{"compound": "transition state of the gas-phase ligand exchange Co(EtCp)2 + AlH3 → CoH(EtCp) + AlH2(EtCp)", "system": "doublet PES, step 2 of 2", "method": "ωB97X-D3(BJ)", "sum of atomic spin populations over the first reactant": 0.92}